Simulation summary

Within r2SCAN, a neutral vacancy on the Co sublattice (V_Co) (14-fold site) in tetragonal Al5Co3Ru2 (space group #123) (40-atom cell) is found to have an average outward breathing displacement of the defect's nearest neighbours of -0.008 Å and a greatest distance moved by any host atom of 0.030 Å.
Within PBEsol, TiPd2In (space group Fm-3m) is found to have a density of electronic states g(E) within roughly 0.2 eV on either side of the Fermi level of 0.829 states/eV per atom, a Fermi velocity averaged over the Fermi surface of 2.975 10⁵ m/s, a VRH shear modulus G of 30.92 GPa, a VRH Young's modulus of 87.25 GPa, an elastic modulus C11 of 173.4 GPa and an elastic modulus C12 of 158.0 GPa.